Calculated properties

* Na₂In₄I₃Cl₃ (C2, #5): PBEsol conduction-band effective mass 0.41 m_e
* CdPb₄SSe₄ (I4̄m2, #119): HSE06 conduction-band effective mass 0.77 m_e
* Sr₄O₂IBr₃ (Cm, #8): WC conduction-band effective mass 0.32 m_e
* SnPbS₄ (tin lead sulfide) (P2₁/c, #14): rev-vdW-DF2 (remark: doubtful: the gap is so narrow that the bands may be inverted) conduction-band effective mass 0.66 m_e
* ZrPt₂S₅Se (Cm, #8): HSE06 (remark: doubtful) conduction-band effective mass 0.69 m_e
* Mg₂SnGeO₆ (C2/m, #12): r2SCAN+D3(BJ)-ATM conduction-band effective mass 0.29 m_e
* ZnBi₂SnO₆ (zinc bismuth tin oxide) (R3, #146): r2SCAN+D3(BJ)-ATM conduction-band effective mass 0.85 m_e
* ScTlGeI₆ (P312, #149): MGGAC (remark: doubtful) conduction-band effective mass 2.66 m_e
* BaCaPI (R3m): AK13 conduction-band effective mass 0.74 m_e
* SrLaAgSe₃ (strontium lanthanum silver selenide) (C2/m, #12): PBEsol+D3(BJ) conduction-band effective mass 0.42 m_e
* Mg₃ZnSe₄ (magnesium zinc selenide) (Cm, #8): LDA conduction-band effective mass 0.15 m_e
* SnGe₂O₆ (P3̄1m, #162): WC conduction-band effective mass 0.19 m_e
* GaSiO₃ (P3̄1m, #162): PBEsol conduction-band effective mass 0.39 m_e
* Sr₂MnMgO₂Se₂ (Cm, #8): PBEsol (remark: doubtful) conduction-band effective mass 1.44 m_e
* KAgSnCl₆ (potassium silver tin chloride) (P312, #149): PBEsol conduction-band effective mass 0.89 m_e
* NaLi2AlF6 (R-3): PBEsol conduction-band effective mass 0.64 m_e